Task: estimate the GGA-PBEsol result for randomly placed Si atoms on Co sites in CoSi2 [Fm-3m] (5.8 per 100 lattice sites, or 17% of the Co sites).
Answer: shortest Co–Co distance 3.72 Å, minimum Co–Si nearest-neighbor distance 2.20 Å and shortest Si–Si distance 2.39 Å

Q: What does GGA-PBEsol give for randomly placed Al atoms on Co sites in CoAl [Pm-3m] (2.8 defects per 100 lattice sites, i.e. 6% of the Co sublattice)?
A: The shortest Co–Co distance is 2.77 Å, the minimum Co–Al nearest-neighbor distance is 2.35 Å and the shortest Al–Al distance is 2.51 Å.

Q: What does GGA-PBEsol give for amorphous solid CoSi (amorphized by a melt-quench cycle) (remark: a learned potential made the glass)?
A: The minimum Co–Co interatomic distance is 2.33 Å, the d_min(Co–Si) is 2.13 Å and the minimum Si–Si interatomic distance is 2.32 Å.